Simulation summary

antiferrodistortive SrTiO3, Na–Na defect pair (Na(Sr)–Na(Sr)), charge -1, spin 1/2, about C1 symmetry, nucleus: Sr with 12 O at 2.59 to 2.93 Å, 2.79 Å from the atom with the most spin by r2SCAN on HSE06 geometries (remark: this charge is never the stable one; some of the distortion may be the host's own; the isotropic part lacks core polarization) -> isotropic hyperfine interaction constant A_iso for ⁸⁷Sr 3.42 MHz, b(⁸⁷Sr) (hyperfine convention A∥ = a + 2b) -0.10 MHz